Computed values

PBEsol gives Co2 Mn3 Ni7 (P2/m, #10) ((001)-plane biaxial strain: +0.8%) a net magnetic moment μ of 1.13 μ_B/atom.
PBE gives Co3Pd (Imm2) (spins ferromagnetic) a net magnetic moment μ of 1.41 μ_B/atom.
PBE+U gives Ba1 Gd2 O9 Ta2 (Aea2, #41) a net magnetic moment μ of 0.00 μ_B/atom.
PBE+U gives Cr1 Na6 O5 (Cmcm, #63) a net magnetic moment μ of 0.17 μ_B/atom.
LDA predicts that RuVO4 (Cmmm) (on the lattice of RuNbO4) has a net magnetic moment μ of 0.05 μ_B/atom.
LDA gives BiVO3 (P4mm) a net magnetic moment μ of 0.36 μ_B/atom.
PBE gives B20 manganese monosilicide ((001)-plane biaxial strain: +1%) a net magnetic moment μ of 0.49 μ_B/atom. As measured, unstrained MnSi (B20, P213) has a saturation moment per atom of 0.2 μB (spontaneous moment per Mn; helimagnetic in zero field).
PBEsol gives A15 V3Al (opposite spins on successive (111) layers) a net magnetic moment μ of 0.00 μ_B/atom.
LAK gives Ba2LaIrO6 (Fm-3m) a net magnetic moment μ of 0.20 μ_B/atom.
PBE predicts that L12 Ni3Mn (Pm-3m) has a net magnetic moment μ of 1.18 μ_B/atom. In experiments on it, the saturation moment per atom is 1.02 μB (Cu3Au type (L1_2)).
r²SCAN gives cubic perovskite potassium nickel trifluoride (Pm-3m, #221) ((001)-plane biaxial strain: +0.75%) (remark: not the ground state) a net magnetic moment μ of 0.40 μ_B/atom.
r²SCAN predicts that Mn1 Ni1 O4 Pd2 (P2/m, #10) has a net magnetic moment μ of 0.61 μ_B/atom.